Computed values

VMnIr2 [P4/mmm], Ni substituting for Ir, 1 in 16; DFT (PBEsol) (remark: doubtful); substitution energy E_sub: 0.45 eV
AsGaIn4P4 [Imm2, No. 44], (100) face, 8.2-Å-thick slab; r2SCAN+D3(BJ); electron affinity (EA): 3.88 eV
NbRh7 [Fm-3m], neutral C interstitial, 32-atom cell, Nb-rich; PET-OMat-S (machine-learned potential); defect formation energy: 0.64 eV
PdGeSe3 [C2/m]; HSE06 hybrid DFT; theoretical width of the largest electronic gap close to EF: 1.633 eV; theoretical ε(lowest unoccupied) − ε(highest occupied): 1.633 eV
Ca2CuNi3Si2 [P3m1, No. 156], (11-20) face, 9.9-Å-thick slab; HSE12s; average DOS within approximately ±0.2 eV of the Fermi level: 0.452 states/eV per atom
Cd3STe2 [P1, No. 1], Sb(Te) defect (site 2 of 4), site fraction 1/8; r2SCAN meta-GGA; lattice parameter along the a axis: 4.397 Å; unit-cell edge length b: 7.792 Å; c lattice constant: 11.96 Å; ⟨dNN⟩ (dopant site, 4-fold coordination): 2.749 Å; per-atom volume change ΔV/V0: -0.375 %
Zr2Ti2NbN5 [R3m], neutral Nb-on-Zr antisite (site 2 of 2), 40-atom cell; HSE06 hybrid DFT (remark: doubtful: the cells may differ in a second way, such as a distortion that only some of them made, so their differences needn't come from the stated change); average DOS within approximately ±0.4 eV of the Fermi level: 0.305 states/eV per atom
LiHSe [Cc], neutral H vacancy, 72-atom cell; DFT (PBEsol); total spin moment per cell: 0.977 μB; largest single-site spin moment (m_max): 0.344 μB
calcium ruthenium trioxide [R-3c, No. 167], (11-20) face, 11.0-Å-thick slab; DFT (PBEsol); magnetization M: 0.06 μB per atom
AlCuGa2Sr [I-4m2, No. 119]; r2SCAN+SOC; average DOS within approximately ±0.2 eV of the Fermi level: 0.331 states/eV per atom
Ir14PtAl3 [Pm], far pair; r2SCAN meta-GGA; shortest Pt···Pt pair distance d_min: 4.658 Å
Ge2Se2SnTe [P3m1, No. 156], Sb(Ge) defect (site 2 of 4), site fraction 1/12; DFT-LDA; substitution energy E_sub: 0.57 eV
TaW3Se7Te [P3m1]; BEEF-vdW; average DOS within approximately ±0.4 eV of the Fermi level: 0.262 states/eV per atom
C5Nb2Ti2W [R3m, No. 160], Sn(Nb) defect (site 2 of 2), site fraction 1/8; r2SCAN+SOC (remark: doubtful: the cells may differ in a second way, such as a distortion that only some of them made, so their differences needn't come from the stated change); average DOS within approximately ±0.4 eV of the Fermi level: 0.296 states/eV per atom
AuPt2Zn7 [P3m1, No. 156], Ni(Pt) defect (8-fold site), site fraction 1/6; optB88-vdW (remark: doubtful: it includes the strain energy of another functional's geometry); substitution energy E_sub: 1.20 eV
Co2NiTa, (100) slab, thickness ≈ 9 Å, Cu substituted for the outermost Co; DFT (PBEsol); average nearest-neighbor distance: 2.465 Å; separation of the outermost nuclei along the surface normal: 7.418 Å; nearest-neighbor distance between a substituted site and the rest of the film: 2.509 Å
Al3Co3Ti2 [P4mm, No. 99], V(Co)[0] defect (next to 2 Al, 6 Co and 4 Ti), simulation box of 32 atoms; r2SCAN meta-GGA; mean outward displacement of first-shell atoms from the defect site: -0.086 Å; largest host-atom relaxation distance: 0.717 Å
H4Na2Ni [I4/mmm, No. 139]; DFT (PBEsol); average DOS within approximately ±0.4 eV of the Fermi level: 0.158 states/eV per atom
ScNi2AsO6 [R3], Ti substituting for Sc, 1 in 4; r2SCAN meta-GGA; substitution energy E_sub: 2.19 eV
N3ZnZr4 [P63/mmc, No. 194]; BEEF-vdW; average DOS within approximately ±0.4 eV of the Fermi level: 0.432 states/eV per atom
Ga2SSb2Se5 [Cm, No. 8]; rev-vdW-DF2; V/N: 24.6 Å^3/atom
Hf2Ti4SiGeO16 [Immm]; SevenNet-0 (machine-learned potential); formation enthalpy: -2.91 eV atom⁻¹
Ag2GeMnS4 [I-4, No. 82], As(S) defect, site fraction 1/16; r2SCAN+rVV10; substitution energy E_sub: 1.82 eV
Al2Ni2PtRu [P4mm, No. 99], (110) face, 7.9-Å-thick slab; HSE06 hybrid DFT; work function φ: 4.85 eV